First-principles data

When aqueous [ZrCl(H2O)7]³⁺ (dodecahedral, singlet) is calculated with B3LYP-D4/C-PCM with no outer waters, the bond length d(Zr-Cl) is 2.467 angstrom, the minimum Zr–O(H2O) bond distance is 2.206 angstrom and the largest Zr–O_w bond distance is 2.293 angstrom.